| compound | system | functional | remark | result |
|---|---|---|---|---|
| Si(110) surface with each topmost Si atom capped by one hydrogen atom | reaction Si-H* + MoOCl4 → Si-Cl* + MoHOCl3, cell footprint 1.25 nm² | r2SCAN+rVV10 | this method missed its lab check on barriers; an electron probably moves on adsorption; the path was followed in a higher electronic state | activation energy E_a referenced to the adsorbed state 1.40 eV |
| amorphous HfO2 with 6.7 OH per nm² | reaction C2H5S2* → C2H4S + S* + H* at a full inhibitor layer of 1,2-ethanedithiol (bound by ethanedithiol + OH* → C2H5S2* + H2O; 3.3 per nm²), 1.19 nm² cell | rev-vdW-DF2//r2SCAN+rVV10 | r2SCAN+rVV10 missed its lab check on layers' densities and losses; one patch of a glass that a learned potential made | activation energy 2.22 eV; reaction energy to the adsorbed products 1.04 eV; ΔE_rxn (separated products) 1.75 eV; ΔE_des (gaseous product) 0.72 eV |
| Si-H-terminated α-cristobalite SiO2(101) (4.9 groups/nm²) | reaction Si-H* + Ru(PhEt)(Et-chd) → Si-Ru(PhEt)(Et-chd·H)* (Ru(PhEt)(Et-chd) = (1-ethyl-1,4-cyclohexadiene)(ethylbenzene)ruthenium), cell footprint 1.63 nm² | HSE06-D3(BJ)//r2SCAN+rVV10 | r2SCAN+rVV10 missed its lab check on barriers; a lower path may exist | activation energy E_a referenced to the adsorbed state 1.71 eV; transition-state level, with the zero of energy at the separated reactants 0.88 eV |
| TiN(111), with a full layer of O in the places of the next N, and H on one O in three | reaction Mo(PhEt)2 → Mo(PhEt)* + PhEt (Mo(PhEt)2 = bis(ethylbenzene)molybdenum), 1.62 nm² cell | rev-vdW-DF2//r2SCAN+rVV10 | r2SCAN+rVV10 missed its lab check on barriers; from a constrained structure, not a true saddle; its electronic state is in doubt | activation energy E_a referenced to the adsorbed state 3.03 eV; transition-state level, with the zero of energy at the separated reactants 1.84 eV |